First-principles data

According to GGA-PBEsol, Hf3V3GeSi2 (P-62m) has a near-Fermi-level density of states (DOS, window half-width ≈ 0.2 eV) of 0.999 states/eV per atom, a spin polarisation of the electronic states near the Fermi level of 48.46 %, a Voigt–Reuss–Hill shear modulus of 84.15 GPa, a Hill-averaged Young's modulus of 216.7 GPa, a C11 of 272.1 GPa and a C12 of 111.2 GPa. According to AM05, hexagonal Ba3 Ga1 In2 Mg3 (P-62m, hexagonal) has a near-Fermi-level density of states (DOS, window half-width ≈ 0.2 eV) of 0.930 states/eV per atom. At the optB88-vdW level, Ti2Pd3NiGe3 (Amm2) (-2.25% biaxial strain in the (001) plane) shows a near-Fermi-level density of states (DOS, window half-width ≈ 0.2 eV) of 0.928 states/eV per atom. According to rMS-RPBEl, cubic Co1 Ga1 Hf1 Rh1 (F-43m, cubic) has a near-Fermi-level density of states (DOS, window half-width ≈ 0.2 eV) of 0.291 states/eV per atom, an average Fermi velocity of 4.728 10⁵ m/s, a spin polarisation of the electronic states near the Fermi level of 93.70 % and a max. atomic spin moment m<sub>s</sub> of 1.117 Bohr magnetons.